Computed values

Crystal & Symmetry & Case & Method & Volume per atom [Å3/atom] \\
\hline
Be24B4C11 & Imm2 & - & r2SCAN+rVV10 & 6.7 \\
Mo$_{3}$Al$_{8}$ & C2/m & - & DFT (r2SCAN) & 14.9 \\
sodium hexabromoplatinate(IV) & P-31m & - & r2SCAN+rVV10 & 29.7 \\
Ca$_{2}$PdAg & Fm-3m & - & DFT-PBE & 23.9 \\
MnPdF$_{6}$ & P-31c & - & r2SCAN+U & 12.4 \\
TlAuF$_{2}$ & I4/mcm & - & DFT (r2SCAN) & 19.3 \\
Mn$_{3}$RhIr$_{4}$ & Cmmm & - & DFT (r2SCAN) & 13.7 \\
FeHf$_{4}$I$_{4}$ & Ibam & - & r2SCAN+rVV10 & 29.8 \\
RaZn$_{2}$As$_{2}$ & I4/mmm & - & DFT (r2SCAN) & 24.0 \\
Ba$_{3}$GeCl$_{2}$ & Fddd & spin polarisation off & HSEsol & 35.9 \\
NiMoO$_{3}$ & P-1 & - & r2SCAN+U & 10.8 \\
ZrRhSn & P-62c & - & DFT (r2SCAN) & 19.0 \\
Ca$_{2}$Pd$_{4}$InGe & Pmn2$_{1}$ & - & DFT (r2SCAN) & 19.8 \\
Hf$_{4}$Ni$_{7}$Ga$_{4}$ & P-43m & - & DFT-PBE & 14.7 \\
K$_{3}$NaS$_{2}$ & P2$_{1}$/m & - & HSEsol & 26.9 \\
ZnMnCrO$_{4}$ & P4$_{3}$ & - & DFT (r2SCAN) & 10.4 \\